DFT results

NaLuTi2O6 [Pmn21], ion: H, by: interstitial, directions: 1 by a search for hops corrected in HSE06 (with a learned potential, which alone relaxed some or all structures) → migration barrier for interstitial H along the easiest path, by HSE06 0.607 eV
rock-salt CaO [Fm-3m, #225] by a search for hops corrected in HSE06 (with a learned potential, which alone relaxed some or all structures) → migration barrier for interstitial H along the easiest path, by HSE06 0.648 eV
zircon VGdO4, ion: H, by: interstitial, directions: 1 by a search for hops corrected in HSE06 (with a learned potential, which alone relaxed some or all structures) → migration barrier for interstitial H along the easiest path, by HSE06 0.34 eV
InY3O6 [R-3, #148], ion: H, by: interstitial, directions: 1 by a search for hops corrected in HSE06 (with a learned potential, which alone relaxed some or all structures) → migration barrier for interstitial H along the easiest path, by HSE06 0.94 eV